First-principles data

Formula, Symmetry, Case, Method, CBM depth below vacuum [eV], experiment
4H-ZnS, P63mc, "(10-10) surface, 16.7 Å film", SCAN, 3.85, "ZnS (cubic, F-43m): electron affinity 3.9 eV (298 K)"
hexagonal gallium monotelluride, "P6_3/mmc, no. 194", "isolated sheet, N = 2 layers", r2SCAN+D3(BJ), 4.02, -
SnGeSi4 (100), "Imm2, no. 44", "d_slab = 8.1 Å, hydrogen termination", DFT-PBE, 3.55, -
t-hafnium dioxide (100), -, 9.0 Å thick film, PBE0@PBE, 1.15, HfO2 (phase not stated): electron affinity 2.5 eV
trilithium antimonide (11-20), "P6_3/mmc, no. 194", 4.6 Å thick film, DFT-PBE, 2.34, "Li3Sb (hexagonal, P63/mmc): electron affinity 2.9 eV (n-type)"
AlBN2, P3m1, "(11-20) surface, 7.1 Å film", PBEsol+D3(BJ), 2.54, -
KF, Fm-3m, "(001) surface, 5.3 Å film", DFT-HSE06, 0.86, -
ordered Cd0.5Zn0.5O (11-20), "R3m, no. 160", 5.1 Å thick film, DFT-r2SCAN, 4.42, -